Simulation summary

BaPtSi3 [I4mm] was studied in GGA-PBEsol, where its DOS within ~0.2 eV of E_F equals 0.332 states/eV per atom. AgNiS2 [P6_3/mmc, no. 194] ((0001) biaxial strain, ε_∥ = +2.25%, ε_⊥ = 0) was studied in PBEsol+SOC, where its DOS within ~0.2 eV of E_F equals 0.692 states/eV per atom. Within HSE12s, LaAuGa2Al4 [P4/mmm, no. 123] is found to have a DOS within ~0.2 eV of E_F of 0.203 states/eV per atom. Within r2SCAN+rVV10, HfTi2Se6 [C2/m, no. 12] is found to have a DOS within ~0.2 eV of E_F of 0.126 states/eV per atom. Zr8Rh [I4/mmm, no. 139] was studied in BEEF-vdW (remark: doubtful), where its DOS within ~0.2 eV of E_F equals 1.473 states/eV per atom. Within GGA-PBEsol, Au4AgGa [Cmmm, no. 65] is found to have a DOS within ~0.2 eV of E_F of 0.273 states/eV per atom. Within GGA-PBEsol, SrPbCo4C4 [I422, no. 97] is found to have a DOS within ~0.2 eV of E_F of 0.535 states/eV per atom. Within GGA-PBEsol, Sc5NiAg4 [P4/mmm, no. 123] is found to have a DOS within ~0.2 eV of E_F of 0.849 states/eV per atom, a Hill-averaged shear modulus G_H of 32.57 GPa, an E_Hill of 87.84 GPa, an elastic stiffness coefficient c11 of 132.9 GPa, an elastic stiffness coefficient c12 of 69.32 GPa and an elastic stiffness coefficient c13 of 87.71 GPa.